First-principles data

Task: estimate the ωB97M-V/SMD//B3LYP-D4 result for the aqueous-phase reaction Si(CH2OH)(OH)2-OSiH3 + F⁻ breaking the Si-O bond (cluster model of a low-k film or silane monolayer) (3 further explicit waters, etchant at 1 mol/L, associative path) (remark: this method missed its lab check).
Answer: relative Gibbs energy of the pre-reactive complex (25 °C, separated reactants as zero) 16.1 kJ/mol, Gibbs free energy of the first transition state (Si-F bond formation) relative to the separated reactants at 25 °C 32.5 kJ/mol, Gibbs free energy of the intermediate (adduct) relative to the separated reactants at 25 °C 19.4 kJ/mol, Gibbs free energy of TS2 (Si–O bond cleavage) relative to the separated reactants at 25 °C 54.7 kJ/mol and ΔG(separated reactants → product complex) at 25 °C 34.2 kJ/mol

Task: estimate the r²SCAN-D4/SMD//B3LYP-D4 result for the aqueous cleavage of the Sn-O bond of Sn(OH)3-OSn(OH)3 (a cluster model of SnO2) by H3PO4 (no further explicit waters, etchant at 1 mol/L, a path on which the metal first binds the new group) (remark: this method missed its lab check; includes the metal's uptake of water; the metal may hold too few waters; forms with a further bridge, which can be much lower, were left out).
Answer: relative Gibbs energy of the pre-reactive complex (25 °C, separated reactants as zero) -18.6 kJ/mol, activation free energy ΔG‡ from the isolated reactants to TS1 at 25 °C (H transfer with formation of the Sn-O bond) -20.4 kJ/mol, free-energy difference at 25 °C (first intermediate, with the bond intact and a non-water entering group attached to the metal, minus separated reactants) -57.3 kJ/mol, ΔG(TS2, Sn–O formation + H transfer) vs. separated reactants at 25 °C -13.4 kJ/mol, relative Gibbs energy ΔG of INT2 (bond uncleaved, incoming non-water group bound to the metal, 25 °C, separated reactants as zero) -51.2 kJ/mol and Gibbs energy ΔG of the Sn–O bond-breaking transition state TS3 at 25 °C referenced to infinitely separated reactants -36.7 kJ/mol